CHC(O)O* dissociation into CO₂* and CH* on Pt(111)
functional: r2SCAN+rVV10//rev-vdW-DF2
remark: not checked against measurements
reaction energy with each species adsorbed separately: -1.09 eV

oxygen vacancy near the HfSiO₄/Si(001) interface, 0.7 Å into the amorphous HfSiO4 from interface 2, the lower (001) face of Si against HfSiO4, total charge +1, reaction: H in the O vacancy → the vacancy + H on a nearby anion
functional: r2SCAN
remark: one path at one site in one model; not checked against measurements
forward reaction barrier: 1.95 eV
barrier height for the reverse reaction: 0.94 eV
energy of the final state relative to the initial state: 1.01 eV

the reaction Ru(CH2CHCH2)2(cod)* → Ru(CH2CHCH2)2* + cod* on Ru(0001) precovered with 7.5 NH per nm², 1.59 nm² cell, cod: 1,5-cyclooctadiene
functional: harmonic transition-state theory on RPBE//rev-vdW-DF2
remark: the layer has a lower arrangement that the search missed; may be too fast, as any rise to the separated fragments isn't counted
log10 of the probability of reaction per impinging gas molecule at 300 °C, provided the layer does not block it: -22.5

gallium(III) arsenide (GaAs) (F4̄3m), gold replacing gallium at the arsenic core of the Lomer edge dislocation, Burgers vector 1/2⟨110⟩, line along ⟨110⟩, glide plane (001), core structure: 5/7 ring, one defect per 16.0 Å of line
functional: r2SCAN
remark: this method missed its lab check in Si; includes the potential of a charged line, which depends on the cell; the crystal between the cell's cores is strongly sheared
defect–dislocation binding energy for q = -2, positive for attraction: 1.76 eV

pristine Ta(110), surface Ta atom (bonded to H and 10 Ta; level with the adsorbate-free surface's top heavy atom; one of 3 alike) beside reacted GeH4 (split into GeH (on Ta) and 3 × H (on Ta)), coverage 0.81 per nm²
functional: r2SCAN+rVV10
remark: other products may be lower
r(Ta-H): 2.01 angstrom
lower end of the Ta–Ta bond-length range: 2.77 angstrom
largest bonded Ta–Ta distance: 3.32 angstrom

gallium(III) nitride (GaN), germanium–fluorine complex (Ge_{Ga}–F_{N}), in its lowest form at each charge
functional: DD-r2SCAN
remark: not checked against measurements
relaxation volume in charge state +1 with the Fermi level at the valence band maximum: 5.5 Å3
relaxation volume of the defect with charge +1, electron chemical potential at the CBM: 11.5 Å3
change in formation energy per unit tensile biaxial strain in the (001) plane for charge state +1 with the Fermi level at the valence band maximum: -165 meV/%
lowest slope of formation energy vs. tensile strain among defect orientations, uniaxial stress along [100], charge +1, Fermi level at the valence band maximum: -78 meV/%
formation energy change per unit tensile strain under [100] uniaxial stress, highest value over orientations, q = +1, EF at the valence band maximum: -11 meV/%

CoSn (P6/mmm), CoSn-type structure, in shear on (0001) along [-12-10], other stresses relaxed
functional: PBEsol
remark: not checked against measurements
shear strain (engineering) at peak stress: 28 %

bare (110) surface of In₀.₅Ga₀.₅As, etch step CH3F(g) → CH3 (on 1 As) + F (on 1 Ga) (CH3F breaking its C-F bond), 1.46 nm² cell
functional: HSE06-D3(BJ)//r2SCAN+rVV10
remark: not checked against measurements; the alloy is an ordered stand-in
E_ads = E(surface + reactant) − E(surface) − E(reactant): -0.42 eV
product energy minus the sum of the isolated reactant energies: -1.47 eV